Calculated properties

| Compound | Case | Functional | Remark | ¹⁷O NMR quadrupolar coupling parameter C_Q [MHz] |
|---|---|---|---|---|
| amorphous In-Ga-Zn oxide (In:Ga:Zn = 10:1:1) | O atom (bonded to 2 In and 1 Ga; to 3 In and 1 Ga without the defect; 2.99 Å from the defect) at interstitial H (charge +1; as a hydroxyl; nearest metals In at 2.8 Å, In at 2.9 Å, In at 2.9 Å, In at 3.0 Å and In at 3.0 Å) | LAK on r2SCAN geometries | such values missed their lab check; a learned potential made the glass; includes a lasting rearrangement of the glass | 2.43 |
| a-In-Zn-O (cation ratio In:Zn = 1:2) | O atom (bonded to 4 Zn; 2.85 Å from the defect) at an O vacancy with one H 2.5 Å away (charge -1; as H on metal; the missing O was bonded to 1 In and 3 Zn; the metals nearest to the vacant site are In at 1.6 Å, Zn at 1.8 Å, Zn at 1.8 Å, Zn at 2.1 Å and In at 3.4 Å) | HSE06 on r2SCAN geometries | such values missed their lab check; a learned potential made the glass; it may ionize in a larger cell; metals trap two of the electrons, and in HSE06 such forms are almost never as stable as charge +1; the sign means little, as η is near 1 | 1.25 |
| In-Ga-Zn oxide (amorphous, 2:1:3 metal atomic ratio) | O atom (bonded to 1 In and 3 Zn; 2.00 Å from the defect) at interstitial H (charge +1; as a hydroxyl; nearest metals In at 2.5 Å, Zn at 2.6 Å, In at 2.6 Å, Zn at 2.7 Å and Zn at 2.8 Å) | HSE06 on r2SCAN geometries | such values missed their lab check; a learned potential made the glass | 2.59 |
| In-Ga-Zn oxide (amorphous, 3:1:1 metal atomic ratio) | O atom (bonded to 3 In and 1 Zn at 1.92 to 2.28 Å), pristine structure from quench run 6 | r2SCAN with semicore states | such values missed their lab check; a learned potential made the glass | -1.05 |